formula & symmetry & theory & result \\
\hline
triclinic C$_{17}$H$_{16}$ClNO$_2$ & P$\bar{1}$ & HSE06 & calculated E$_g$ 3.63 eV \\
Ba2SrZr2O7 & I4/mmm & r²SCAN & 5p orbital population per Ba atom (occupied states) 5.9; barycentre of the filled part of the Ba 5p band referenced to the valence band edge E$_v$ -10.69 eV; 4d orbital population per Zr atom (occupied states) 1.9; barycentre of the filled part of the Zr 4d band referenced to the valence band edge E$_v$ -2.71 eV; 2p orbital population per O atom (occupied states) 5.1; barycentre of the filled part of the O 2p band referenced to the valence band edge E$_v$ -1.53 eV \\
hexagonal P1 Pd1 Pr1 & P6$_3$/mmc & r²SCAN & shear modulus 51.4 GPa; modulus of elasticity in tension 134 GPa; Poisson's ratio 0.30; volumetric mass density 7.48 g/cc; K 112 GPa; universal anisotropy index (5G_V/G$_R$ + K$_V$/K$_R$ − 6) 0.12 \\
triclinic C$_{22}$H$_{32}$N$_2$NiO$_{10}$ & P1 & r2SCAN+rVV10 & mean Bader basin volume V$_{Bader}$ of N 8.5 Å³; mean Bader basin volume V$_{Bader}$ of H 5.2 Å³; mean Bader basin volume V$_{Bader}$ of Ni 9.1 Å³; mean Bader basin volume V$_{Bader}$ of C 8.9 Å³; mean Bader basin volume V$_{Bader}$ of O 16.1 Å³ \\
tetragonal Ge2 Ni4 Sr1 & I4/mcm & r²SCAN & reflectivity (450 nm) 38 %; reflectivity (550 nm) 39 %; reflectivity (633 nm) 51 %; reflectivity (650 nm) 54 % \\
orthorhombic Ca2 Cu1 La1 Se4 & Cmcm & HSE06 & calculated E$_g$ 1.64 eV \\
triclinic C$_{24}$H$_{32}$FeN$_8$O$_4$ & P$\bar{1}$ & r2SCAN+rVV10 & electron effective mass at 5° from the c axis 2.2 m0; m$_e$* at 6° from a 4.3 m0 \\
orthorhombic Ag5 Ba6 Sn1 & Immm & r²SCAN & shear modulus 12.6 GPa; modulus of elasticity in tension 32.5 GPa; Poisson's ratio 0.28; volumetric mass density 5.88 g/cc; K 25.1 GPa; universal anisotropy index (5G_V/G$_R$ + K$_V$/K$_R$ − 6) 0.15 \\
trigonal Cl6 Cs1 Li1 Pt1 & P312 & r2SCAN+rVV10 & formation enthalpy -1.40 eV atom⁻¹ \\
tetragonal La3 Pd12 Y1 & P4/mmm & r²SCAN & La 5d contribution to N(E$_F$) in states per eV per La atom 0.34; La 4f contribution to N(E$_F$) in states per eV per La atom 0.027; Y 4d contribution to N(E$_F$) in states per eV per Y atom 0.28; Pd 4d contribution to N(E$_F$) in states per eV per Pd atom 0.058 \\
cubic Np1 Rb2 Se6 U1 & Fm$\bar{3}$m & r2SCAN+rVV10 & EFG tensor eigenvalue V$_{zz}$ for Rb 0.00 ×10²¹ V/m²; EFG tensor eigenvalue V$_{zz}$ for U 0.00 ×10²¹ V/m²; EFG tensor eigenvalue V$_{zz}$ for Np 0.00 ×10²¹ V/m²; EFG tensor eigenvalue V$_{zz}$ for Se -2.33 ×10²¹ V/m²; electric field gradient asymmetry η at the selenium nucleus 0.00 \\
orthorhombic Ba2 Bi3 Zn2 & Cmcm & r2SCAN+rVV10 & real part of the dielectric constant at a wavelength of 633 nm 6.7; imaginary relative permittivity (2nk) at 633 nm 22 \\
tetragonal Bi1 Ga2 Sb1 & I$\bar{4}$2d & r2SCAN+rVV10 & L* 70; a* coordinate in CIELAB color space 5; CIE b* 1; C* value in CIELAB color space 5 \\
tetragonal Am2 Ba3 O7 & I4/mmm & r²SCAN & DOS at the Fermi level (SOC included) 0.16 per eV per atom \\
orthorhombic Rh7 Ru5 & Cmmm & r²SCAN & ρλ figure of merit along the worst transport axis 7.56 ×10⁻¹⁶ Ω m² \\
SrRuSn3 & I4mm & r²SCAN & 4d orbital population per Ru atom (occupied states) 7.7; occupied Ru 4d band centre relative to E$_F$ -1.91 eV; 5s orbital population per Sn atom (occupied states) 1.5; occupied Sn 5s band centre relative to E$_F$ -7.19 eV; 5p orbital population per Sn atom (occupied states) 2.7; occupied Sn 5p band centre relative to E$_F$ -2.61 eV \\
orthorhombic K5 La1 O4 & Immm & r²SCAN & electron effective mass 0.54 m0 \\
Pb5Ga3F19 & I4cm & r2SCAN shifted to the HSE06 gap & lowest photon energy with direct absorption coefficient α$_{dir}$ ≥ 1 μm⁻¹ 6.47 eV; calculated onset energy in excess of the band gap E$_g$ 0.24 eV; lowest photon energy with direct absorption coefficient α$_{dir}$ ≥ 10 μm⁻¹ 7.02 eV; direct absorption coefficient at 589 nm 0.00 per μm; theoretical maximum power conversion efficiency of a 0.5 μm thick solar cell from direct absorption 0.0 % \\
trigonal Al1 Ge1 P1 & P3m1 & r²SCAN & density-of-states mass of conduction electrons 1.3 m0; effective density of states at the conduction band edge at room temperature 3.5e+19 per cm³; ΔE to next CB 0.39 eV; hole mass 0.39 m0; hole density-of-states effective mass 1.1 m0; effective density of states in the valence band at room temperature 2.8e+19 per cm³ \\
orthorhombic Np1 O6 Pa1 Tl1 & Imma & r²SCAN & shortest Np–O bond length 2.05 Å; shortest Pa–O bond length 2.17 Å; shortest Tl–O bond length 2.59 Å \\
triclinic B9 Cs2 Hg1 Se9 & P$\bar{1}$ & r²SCAN & second-order elastic constant C$_{24}$ 4.1 GPa; second-order elastic constant C$_{25}$ -2.6 GPa; second-order elastic constant C$_{26}$ -2.8 GPa; second-order elastic constant C$_{34}$ 6.8 GPa; second-order elastic constant C$_{35}$ -5.7 GPa; second-order elastic constant C$_{36}$ -2.7 GPa \\
monoclinic C$_{11}$H$_{14}$N$_2$O & C2/c & r2SCAN+rVV10 & calculated E$_g$ 3.82 eV \\
ThV2O6 & C2/m & HSE06 & calculated E$_g$ 2.67 eV \\
tetragonal Pt2 Sr1 Zn2 & I4/mmm & r²SCAN & interband part of Im ε(ω) at a photon energy of 3 eV 12; interband part of Im ε(ω) at a photon energy of 5 eV 4.9 \\